DFT results

TASK gives B$_{5}$SbAs$_{4}$(11$\bar{2}$0) (R3m) (6.9-Å-thick slab) a conduction band minimum below the vacuum level of 4.28 eV.

r²SCAN+SOC gives silicon-site antimony (site 4 of 4) in Hf$_{2}$PdNiSi$_{4}$ (Pm) (1 out of 16) a mean density of states in a window of roughly ±0.4 eV centred on E$_{F}$ of 0.449 states/eV per atom.

r²SCAN+rVV10 predicts that the (110) surface of IrCoGa2 (P4/mmm) (4.2 Å film) has a mean density of states in a window of roughly ±0.2 eV centred on E$_{F}$ of 0.517 states/eV per atom, a near-E$_{F}$ spin polarization of -6.66 % and a largest on-site spin moment of 1.647 μB.

rev-vdW-DF2 predicts that a neutral vacancy on the niobium sublattice (next to 4 C) in Nb$_{3}$AlC$_{2}$N$_{2}$ (P3m1) (periodic cell with 32 atoms) has a mean density of states in a window of roughly ±0.4 eV centred on E$_{F}$ of 0.427 states/eV per atom.

r²SCAN+rVV10 predicts that a two-dimensional (2D) nanosheet of GeO (Pca2$_{1}$) (1 layer thick) has a VBM depth below vacuum of 6.15 eV.

r²SCAN+D3(BJ)-ATM predicts that Zn substituting for Al (site 2 of 2) in BaAl4O7 (C2/c) (1 in 8) has a net μ$_{spin}$ per cell of 1 μB and a largest on-site spin moment of 0.216 μB.

WC gives TiV$_{2}$Sn (P4$_{2}$/mmc) a mean density of states in a window of roughly ±0.4 eV centred on E$_{F}$ of 1.471 states/eV per atom.

BEEF-vdW predicts that MgCu$_{2}$GeSe$_{4}$ (I$\bar{4}$2m) (remark: doubtful: it includes the strain energy of another functional's geometry) has an enthalpy of formation of -0.48 eV atom⁻¹.

GGA-PBEsol predicts that SrPb$_{4}$Se$_{5}$(010) (Immm) (6.1-Å-thick slab) has a calculated band gap of 1.15 eV.

DFT-LDA predicts that the (001) surface of MnAlSi (P4/nmm) (22.8 Å film) has a vacuum work function of 4.78 eV.

vdW-DF2 predicts that Sb substituting for Hg (site 2 of 2) in MgHgZnS3 (P3m1) (1 in 6) (remark: doubtful: the moment doesn't fit the electron count, so bands are partly filled on this k-mesh) has a net μ$_{spin}$ per cell of 0.768 μB and a largest on-site spin moment of 0.086 μB.

MACE-MPA-0 (machine-learned potential) gives Na$_{2}$AgCl$_{3}$ (Fmmm) a volume of 22.8 Å3/atom.

r²SCAN-L gives CaSn2Br6 (C2/m) (remark: doubtful: it includes the strain energy of another functional's geometry) an enthalpy of formation of -1.38 eV atom⁻¹.

r2SCAN meta-GGA gives CaZr$_{3}$N$_{4}$ (P6$_{3}$/mmc) a lattice parameter a of 3.266 Å and a unit-cell parameter c of 21.88 Å.

SOGGA gives neutral S on the Se site in Mo3ReS6Se2 (Pmm2, orthorhombic) (24-atom cell, from the pure elements) (remark: doubtful: it includes the strain energy of another functional's geometry) a ΔE$_{f}$ of -0.51 eV.

HSE06 hybrid DFT predicts that a neutral vacancy on the polonium sublattice in zinc-blende ZnPo (periodic cell with 32 atoms) has a calculated widest gap in the density of states around E$_{F}$ of 1.012 eV and a calculated electronic gap between occupied and empty levels of 1.012 eV.